Sn4Pb2STe5 (P3m1), +3% uniaxial strain along [11-20], other dimensions held by HSE06 -> mean nearest-neighbor separation 3.030 Å, shortest center-to-vertex distance in the S coordination polyhedron 2.693 Å, first-shell S bond distance (max.) 3.343 Å
TiPtSi2 (Pmmm), -3% uniaxial strain along [010], other dimensions held by r2SCAN -> mean nearest-neighbor separation 2.551 Å, shortest center-to-vertex distance in the Ti coordination polyhedron 2.551 Å, first-shell Ti bond distance (max.) 2.802 Å
Bi1 Mn1 O4 (I4₁/amd, #141), up-down-up-down spin configuration by PBEsol -> mean nearest-neighbor separation 1.815 Å
Al1 Co1 Pt3 Ti3 (C222, #21), same cell size and shape as CoAg₃Ti₃Al by PBEsol -> mean nearest-neighbor separation 2.627 Å, avg. NN distance at the Pt site (12 neighbors) 2.802 Å
Ag5 Cl1 Se2 (C2/m, #12), biaxially strained by +2.4% in the (001) plane, cell otherwise fixed by HSE06 -> mean nearest-neighbor separation 2.632 Å, shortest center-to-vertex distance in the Ag coordination polyhedron 2.527 Å, first-shell Ag bond distance (max.) 3.603 Å
C1 Hf2 Mg2 (R3̄m, #166), same cell size and shape as Hf₂In₂C by PBEsol -> mean nearest-neighbor separation 2.473 Å, avg. NN distance at the Mg site (10 neighbors) 3.189 Å
Ca1 Ni2 O4 Sb2 Se2 (I4/mmm, #139), under uniaxial strain of +2.4% in the [110] direction, other dimensions fixed by r2SCAN+rVV10 -> mean nearest-neighbor separation 2.204 Å, shortest center-to-vertex distance in the O coordination polyhedron 2.092 Å, first-shell O bond distance (max.) 2.092 Å
Hf1 La2 Pt4 Ti2 Zr1 (C222, #21), same cell size and shape as La₂Sc₂HfZrPt₄ by r2SCAN -> mean nearest-neighbor separation 2.827 Å, avg. NN distance at the Ti site (4 neighbors) 2.662 Å
Al3 Co5 (P3m1, #156), same cell size and shape as Cu₅Al₃ by PBEsol -> mean nearest-neighbor separation 2.481 Å, avg. NN distance at the Co site (12 neighbors) 2.597 Å
chalcopyrite-type CuPN₂, under uniaxial strain of -2.4% in the [001] direction, other dimensions fixed by HSE06 -> mean nearest-neighbor separation 1.746 Å, shortest center-to-vertex distance in the N coordination polyhedron 1.627 Å, first-shell N bond distance (max.) 1.627 Å
Cs1 F6 In2 K1 (R3, #146), biaxially strained by +2.4% in the (101̄0) plane, cell otherwise fixed by r2SCAN -> mean nearest-neighbor separation 2.307 Å, shortest center-to-vertex distance in the F coordination polyhedron 2.095 Å, first-shell F bond distance (max.) 2.115 Å
La2 O6 Sn1 Sr1 (R3, #146), biaxially strained by +2% in the (0001) plane, cell otherwise fixed by HSE06 -> mean nearest-neighbor separation 2.209 Å, shortest center-to-vertex distance in the La coordination polyhedron 2.364 Å, first-shell La bond distance (max.) 2.628 Å
Hf1 Pb1 S3 (R3̄, #148), same cell size and shape as BaHfS₃ by HSE06 -> mean nearest-neighbor separation 2.622 Å, avg. NN distance at the Pb site (6 neighbors) 3.067 Å
Al2 Cu1 O4 (Fd3̄m, #227), under uniaxial strain of +1% in the [001] direction, other dimensions fixed by r2SCAN -> mean nearest-neighbor separation 1.917 Å, shortest center-to-vertex distance in the Al coordination polyhedron 1.910 Å, first-shell Al bond distance (max.) 1.915 Å
V2Cr3 (I4/mmm), -3% biaxial strain in the (001) plane, other dimensions held by r2SCAN -> mean nearest-neighbor separation 2.418 Å, shortest center-to-vertex distance in the V coordination polyhedron 2.441 Å, first-shell V bond distance (max.) 2.879 Å
Cr2 F7 K1 (Cmmm, #65), same cell size and shape as KTi₂F₇ by r2SCAN -> mean nearest-neighbor separation 2.027 Å, avg. NN distance at the Cr site (7 neighbors) 2.027 Å
Co2 Cr1 O6 Zn1 (R3, #146), same cell size and shape as ZnMn₂CrO₆ by PBEsol -> mean nearest-neighbor separation 1.923 Å, avg. NN distance at the Co site (6 neighbors) 1.956 Å
Cu3 Ni1 (Pmm2, #25), same cell size and shape as AuCu₃ by r2SCAN -> mean nearest-neighbor separation 2.618 Å, avg. NN distance at the Ni site (12 neighbors) 2.649 Å
Ag2 Al1 Cu5 (C2/m, #12), same cell size and shape as AlNi₂Cu₅ by PBEsol -> mean nearest-neighbor separation 2.491 Å, avg. NN distance at the Ag site (12 neighbors) 2.521 Å
Pt4 Si3 Sr2 (I4̄m2, #119), biaxially strained by -3% in the (100) plane, cell otherwise fixed by r2SCAN -> mean nearest-neighbor separation 2.541 Å, shortest center-to-vertex distance in the Si coordination polyhedron 2.334 Å, first-shell Si bond distance (max.) 2.532 Å
Ti4InO3 (P63/mmc), on the lattice of Ti4InN3 by r2SCAN -> mean nearest-neighbor separation 2.224 Å, avg. NN distance at the O site (6 neighbors) 2.131 Å
rock-salt LuBi, under uniaxial strain of -1.5% in the [001] direction, other dimensions fixed by PBEsol -> mean nearest-neighbor separation 3.020 Å, shortest center-to-vertex distance in the Lu coordination polyhedron 3.020 Å, first-shell Lu bond distance (max.) 3.066 Å
Br3 V1, atomically thin sheet, same cell size and shape as VCl₃ by r2SCAN -> mean nearest-neighbor separation 2.508 Å, z_max − z_min of the atomic positions 3.016 Å, avg. NN distance at the Br site (2 neighbors) 2.508 Å
Au5 Mn1 (Pmmn, #59), biaxially strained by +2.4% in the (100) plane, cell otherwise fixed by PBEsol -> mean nearest-neighbor separation 2.838 Å, shortest center-to-vertex distance in the Mn coordination polyhedron 2.831 Å, first-shell Mn bond distance (max.) 3.022 Å